Calculated properties

The etch step (*O)SiF3 + HF(g) + H2O(g) → *OH + H2O(g) + SiF4(g) (HF breaking the last Si-O back bond, with H2O as the proton's relay; once the site has reacted with 1 HF) on α-quartz SiO2(0001) with 9.7 geminal silanols per nm² (1.44 nm² cell) was studied in ωB97M-V//r2SCAN+rVV10 with a CCSD(T) cluster correction (remark: r2SCAN+rVV10 missed its lab check on barriers; a higher saddle may lie on the way), where its reaction barrier with respect to the adsorbed reactant equals 1.14 eV and its transition-state energy relative to the separated reactants equals 0.15 eV.

Within r2SCAN+rVV10, the ligand transfer F* + SiCl3(CH3) → Cl* + SiFCl2(CH3), which hands Cl to a top Si atom (originally bonded to 3 N and 1 F) on β-Si3N4(0001) slab whose surface carries 6.0 F atoms and 6.0 NH species per nm² (1.50 nm² cell) (remark: this method missed its lab check on barriers) is found to have a reaction barrier with respect to the adsorbed reactant of 2.33 eV, a transition-state energy relative to the separated reactants of 1.91 eV, a reverse activation energy from the adsorbed products of 2.25 eV and a largest cumulative energy rise from any state to a later one on the reaction and desorption pathway of 2.33 eV.

The reaction Si3H8(g) → SiH(SiH3)2* + H* (dissociative adsorption) at the two atoms of one dimer (bare Ge and bare Ge) on Cl-terminated Ge(001)-(2×1) except at the reaction site (2.56 nm² cell) was studied in RPBE//r2SCAN+rVV10 (remark: r2SCAN+rVV10 missed its lab check on barriers), where its activation energy with respect to the adsorbed reactant equals 0.46 eV, its transition-state energy relative to the separated reactants equals 0.69 eV, its activation energy of the reverse reaction equals 1.16 eV and its overall reaction barrier, maximum energy rise from any state to a subsequent state equals 0.69 eV.

The reaction CH3* → CH2* + H* (decomposition of an adsorbed fragment; the group's H moves to a surface As atom that is bonded to its site, and its C atom bonds to a surface In atom that is two bonds from its site) at two bonded surface atoms (In-CH3 and As-H) on otherwise adsorbate-free InAs(110) surface (1.57 nm² cell) was studied in ωB97M-V//r2SCAN+rVV10 (remark: r2SCAN+rVV10 missed its lab check on barriers), where its reaction barrier equals 3.76 eV and its activation energy of the reverse reaction equals 1.86 eV.

Within HSE06-D3(BJ)//r2SCAN+rVV10, the ligand transfer F* + Ga(NMe2)3 → NMe2* + GaF(NMe2)2, which hands NMe2 to a top Ga atom (originally bonded to 5 F) on GaF3(01-12) at its fivefold site (2.01 nm² cell) (remark: r2SCAN+rVV10 missed its lab check on barriers; a higher saddle may lie on the way; a lower path may exist; the saddle may be that of another motion) is found to have a reaction barrier with respect to the adsorbed reactant of 1.29 eV, a transition-state energy relative to the separated reactants of -1.86 eV and a reverse activation energy from the adsorbed products of 0.65 eV.

The reaction Zn-O + H2 → Zn-H + H-O of one molecule with one Zn-O bond in a-ZnSnO3 (at one 2.07 Å bond picked for a low transition state, with the attacked Zn bonded to 4 O, and the leaving O to 3 Zn and 1 Sn at angles of 97°, 111° and 125° to the bond) was studied in r2SCAN+rVV10 (remark: barely checked against measurements; a learned potential made the glass; other bonds change too; probably about 0.2 eV too low, to judge by coupled cluster on molecules; the search is unsure in glasses with a metal; reducing the cations instead may be far more favourable), where its energy barrier relative to the most stable pre-reaction complex at the bond equals 0.34 eV.

The etch step (*O)(*Si)(*SiF)SiF + HF(g) → (*O)(*Si)SiF2 + *SiHF (HF breaking the Si-Si dimer bond; O inserted in one of its back bonds) on F-terminated Si(100)-(2×1) (one F per dimer atom) (1.18 nm² cell) was studied in HSE06-D3(BJ)//r2SCAN+rVV10 with a CCSD(T) cluster correction (remark: r2SCAN+rVV10 missed its lab check on barriers), where its reaction barrier measured from the adsorbed initial state equals 1.87 eV.

Within HSE06-D3(BJ)//r2SCAN+rVV10, the ligand transfer F* + AlCl2(CH3) → Cl* + AlFCl(CH3), which hands Cl to a top La atom (originally bonded to 9 F) on LaF3(0001) surface (1.33 nm² cell) (remark: r2SCAN+rVV10 missed its lab check on barriers; a higher saddle may lie on the way; a lower path may exist; other bonds change too) is found to have a reaction barrier with respect to the adsorbed reactant of 0.88 eV, a transition-state energy relative to the separated reactants of -1.44 eV, a reverse activation energy from the adsorbed products of 1.47 eV and a largest cumulative energy rise from any state to a later one on the reaction and desorption pathway of 2.49 eV.